DFT results

* Ag4Au3In2 (C2/m): r2SCAN DOS(E_F) (with SOC) 0.27 per eV per atom
* Sr3Ca2Al5Sn (P-6m2): r2SCAN DOS(E_F) (with SOC) 0.37 per eV per atom
* Ni2SnTm6 (Immm): r2SCAN DOS(E_F) (with SOC) 0.75 per eV per atom
* Au2NiZn4 (I4/mmm): r2SCAN DOS(E_F) (with SOC) 0.37 per eV per atom
* Ba4Hg3In (I4/mmm): r2SCAN DOS(E_F) (with SOC) 0.71 per eV per atom
* Mg8Rh2Bi3 (Cmmm): r2SCAN DOS(E_F) (with SOC) 0.34 per eV per atom
* Au2Ga4Na (Pnma): r2SCAN DOS(E_F) (with SOC) 0.24 per eV per atom
* Rh5W (Cmmm): r2SCAN DOS(E_F) (with SOC) 0.72 per eV per atom, cohesive energy E_c including the spin-orbit interaction 5.84 eV atom⁻¹